First-principles data

Crystal; Symmetry; System; Functional; Remark; Formation energy per atom [eV per atom]; observed
orthorhombic Al2As5B2In4Sb3; Amm2; -; DFT-r2SCAN; -; -0.10; -
monoclinic ordered Na0.75Li0.25AlO2; C2; -; DFT-r2SCAN; doubtful: it includes the strain energy of another functional's geometry; -2.89; -
tetragonal O3Sn2Zn; P4/nmm; -; vdW-DF2; doubtful: it includes the strain energy of another functional's geometry; -1.38; -
YVCu2Si4; P4mm; -; DFT-PBEsol; -; -0.40; -
MoSSe; -; ultrathin sheet; DFT-PBE; -; -0.79; -
orthorhombic FeMnNi5Pt; Imma; -; PET-OMat-S (machine-learned potential); -; -0.16; -
monoclinic Ge2Si2TaTi; C2; -; PET-OMat-S (machine-learned potential); -; -0.40; -
hexagonal ordered Pd2Ge0.5Si0.5; P-6; -; MACE-MPA-0 (machine-learned potential); -; -0.62; -
hexagonal Al3BC3; P6_3/mmc; -; PET-MAD-S 1.6 (machine-learned potential); -; 0.63; -
hexagonal manganese monophosphide; P6_3/mmc; -; AM05; doubtful: it relaxed to a cell whose proportions differ from the given one's by over 8%; -0.57; MnP (B31, Pnma): formation enthalpy -113 kJ/mol (298 K)
tetragonal Cu2InSn; P4/mmm; -; DFT-PBEsol; -; 0.16; -
tetragonal I6Na2PbSn; P4/mmm; -; DFT-PBEsol; -; -0.83; -
trigonal CHfN2Ti2; P-3m1; -; DFT-PBE; doubtful: it includes the strain energy of another functional's geometry; -1.47; -
hexagonal CInTi2; P6_3/mmc; -; DFT-PBEsol; doubtful: it includes the strain energy of another functional's geometry; -0.75; -
CuAu-ordered AISe; P-4m2; -; DFT-PBEsol; -; -0.36; AgInSe2 (I-42d): formation enthalpy -241.8 kJ/mol
hexagonal HfNi6Si6; P6/mmm; -; DFT-PBE; -; -0.54; -